First-principles data

Ru adatom on free-standing O-doped 1H-MoTe<sub>2</sub> monolayer (one upper-face Te replaced by O), at its most stable site / r2SCAN+rVV10 / closest Ru–Te distance: 2.58 Å